Calculated properties

Formula, Symmetry, System, Functional, Remark, Result
Si6Ge3CSn2, Cm, -0.75% biaxial strain in the (001) plane, r2SCAN, -, longest distance from Ge to its first shell of neighbours 2.419 Å; strain normal to the (001) plane 0.380 %
ordered Sn₀.₅Ge₀.₅Se₂, No. 10, "(100) biaxial strain, ε_∥ = +3%, ε_⊥ = 0", LDA, doubtful, density of states within about 0.2 eV of the Fermi level 0.200 states/eV per atom; energy relative to the unstrained cell 18.75 meV/atom
ordered Sr₀.₅Ca₀.₅CuBi₂, No. 99, -, rSCAN, doubtful, density of states within about 0.2 eV of the Fermi level 0.446 states/eV per atom
WS2, -, sheet, PBEsol, without LO-TO splitting, highest zone-center phonon frequency 438 cm-1
ordered NbSe₁.₅Te₀.₅, No. 156, "P3m1 ordering, 20% unlike pairs", PBE, -, density of states within about 0.4 eV of the Fermi level 0.729 states/eV per atom
CdSnS₂, No. 99, under 0.5 GPa, LDA, -, mean Fermi velocity 4.559 10⁵ m/s
InLiO, P4/mmm, -, PBE, -, lowest optical phonon at the zone centre (negative if imaginary) 78.35 cm⁻¹
Sn₅O₆, No. 14, [001] axis strained uniaxially by +2%, PBE+D3(BJ), -, lattice constant a 13.41 Å; lattice constant b 4.820 Å; lattice constant c 5.980 Å; density 5.933 g/cm³; mean distance to the nearest neighbour 2.098 Å; shortest distance from Sn to its first shell of neighbours 2.094 Å